Computed values

Formula & Space group & Functional & Result \\
\hline
tetragonal HfRu₅Si₄ & P4/mmm & r2SCAN & calculated density 9.989 g/cm³; mean NN distance 2.532 Å; a 2.951 Å; Hf-site bond length averaged over the 14 nearest neighbours 2.902 Å \\
CuAsN2 & I-42d & r2SCAN & calculated density 6.201 g/cm³; mean NN distance 1.883 Å; a 4.604 Å; lattice constant c 8.413 Å; As-site bond length averaged over the 4 nearest neighbours 1.820 Å \\
trigonal InGaAs₂ & P3m1 & r2SCAN & calculated density 5.420 g/cm³; mean NN distance 2.506 Å; a 4.151 Å; lattice constant c 6.864 Å; As-site bond length averaged over the 4 nearest neighbours 2.554 Å \\
TaZrC2 & C2/m & r2SCAN & calculated density 10.23 g/cm³; mean NN distance 2.248 Å; a 10.74 Å; b 3.239 Å; lattice constant c 9.158 Å; conventional unit-cell parameter β 115.1 ° \\